Y3SeS2 (Immm) was studied in r2SCAN (remark: doubtful: it includes the strain energy of another functional's geometry), where its mixing enthalpy with respect to Fm-3m YS and Fm-3m YSe equals 8.552 meV per atom.